Compound & Space group & System & Method & Theoretical energy band gap [eV] \\
\hline
orthorhombic TlF & Pbcm & sheet, 1 layer & LDA (VWN) & 3.49 \\